Calculations on a (11-20) slab of rhombohedral ZnAlAsS (space group No. 160) (5.9 Å film) with DFT-HSE06 yield a conduction band minimum below the vacuum level of 4.2 eV.